Be2AlAsSe2 (Pmn21), start: r²SCAN / G0W0@r²SCAN / G0W0-corrected r2SCAN minimum direct band gap: 2.56 eV / difference between the direct and fundamental band gaps (G0W0 from r2SCAN): 0.00 eV
Y2BeN2S (R-3m) / G0W0@r²SCAN / G0W0-corrected r2SCAN minimum direct band gap: 4.44 eV / difference between the direct and fundamental band gaps (G0W0 from r2SCAN): 0.42 eV
Cd3Li2Sb4Si (I-42m), start: r²SCAN / G0W0@r²SCAN / G0W0-corrected r2SCAN minimum direct band gap: 0.78 eV / difference between the direct and fundamental band gaps (G0W0 from r2SCAN): 0.00 eV
double perovskite Ba2LuO6Sb, start: r²SCAN / G0W0@r²SCAN / G0W0-corrected r2SCAN minimum direct band gap: 6.01 eV / difference between the direct and fundamental band gaps (G0W0 from r2SCAN): 0.00 eV